Calculated properties

DFT (r2SCAN) run on orthorhombic SiO2 [Ama2] finished: m_e* = 0.56 m0 [experiment: SiO2 (amorphous): electron mass 0.5 m_e (film, tunnelling effective mass, thermally grown thin oxide, Fowler-Nordheim tunnelling)]
DFT-PBEsol run on NbSe2Cl2, freestanding sheet finished: m_e* = 1.57 m0